Calculated properties

## decomposition of surface-bound CH3CHO to surface-bound CH3CO and hydrogen adatom on Mo(110)
harmonic transition-state theory on optB88-vdW//rev-vdW-DF2 results
remark: the same calculation in rev-vdW-DF2 missed its lab check on barriers
lg(k_fwd/s⁻¹) at 200 °C: 11.0
lg(k_fwd/s⁻¹) at 300 °C: 11.4
lg(k_fwd/s⁻¹) at 400 °C: 11.7
log10 k_b (s⁻¹ per site, unit coverages) at 300 °C: 5.4
reactive sticking coefficient at 300 °C (log10): 0.0

## reaction Ru(C2H5)Cp(CO)2* + H* → RuCp(CO)2* + C2H6* on Ru(0001) precovered with 10.1 H per nm², surface cell area 1.59 nm²
harmonic transition-state theory on optB88-vdW//rev-vdW-DF2 results
remark: the same calculation in rev-vdW-DF2 missed its lab check on clean surfaces' barriers; the barrier may be too high, as the path starts above the reactants' lowest state; the search may have missed a lower arrangement of the layer; may be too fast, as any rise to the separated fragments isn't counted
log10(k_f/s⁻¹) at 200 °C, per site at unit coverages: 1.1
log10(k_f/s⁻¹) at 300 °C, per site at unit coverages: 3.2
log10(k_f/s⁻¹) at 400 °C, per site at unit coverages: 4.7